formula	system	functional	remark	lower bound on the base-10 logarithm of the uptake rate on Cu(111) relative to SiOCH at 150 °C	lower bound on the base-10 logarithm of the uptake rate on Cu(111) relative to SiOCH at 250 °C	lower bound on the base-10 logarithm of the uptake rate on Cu(111) relative to SiOCH at 350 °C	upper bound on log10 of the uptake-rate ratio, Cu(111) to SiOCH, at 150 °C	upper bound on log10 of the uptake-rate ratio, Cu(111) to SiOCH, at 250 °C	upper bound on log10 of the uptake-rate ratio, Cu(111) to SiOCH, at 350 °C
bare Cu(111) surface versus a methylated amorphous SiO₂ surface used to model SiOCH, with 2.8 Si-CH₃ and 1.4 OH per nm²	initial uptake of AlCl3 after the inhibitor (dimethylamino)trimethylsilane (100 Pa; a full layer wherever it stays), precursor partial pressure 10 Pa	transition-state theory on optB88-vdW//r2SCAN+rVV10 (no better than guessing on published processes)	r2SCAN+rVV10 missed its lab check on sticking probabilities; first steps on ideal surfaces, not a film's selectivity; one patch of a glass that a learned potential made; the limits are for a further step that takes 1 s or no time; the slab may have a lower form; this approach missed its lab check on selectivity; uptake on Cu(111) may be too high	-3.8	0.1	-1.6	6.5	6.2	6.0